First-principles data

gaseous Si(NH3), name: amminesilicon; ωB97M-V//ωB97X-D3(BJ); ΔE_relax (cation, neutral geometry → cation geometry): -0.04 eV